DFT results

| formula | system | functional | remark | result |
|---|---|---|---|---|
| clean Cu2O(111) surface | ordered monolayer of the alcohol C10H5F17O (R-OH → RO* + H*, R = 1H,1H,2H,2H-perfluorodecyl, H* on a surface anion) | r2SCAN+rVV10 on rev-vdW-DF2 geometries | this kind of calculation missed its lab check; a non-stoichiometric surface may be more stable; at one density or more, protons moved, so the layer isn't quite the equation's product; at one density or more, includes a rearrangement of the surface; at one density or more, the reference surface relaxed to a lower form | most favourable monolayer density in terms of energy per molecule (of 1.61, 2.15 and 3.23) 3.23 molecules/nm² |
| Ru(0001) (clean surface) | ordered monolayer of the phosphonic acid C2H7O3P (R-PO(OH)2 → RPO3H* + ½ H2, R = ethyl) | r2SCAN+rVV10 on rev-vdW-DF2 geometries | this kind of calculation missed its lab check | most favourable monolayer density in terms of energy per molecule (of 3.17, 3.97 and 4.54) 4.54 molecules/nm² |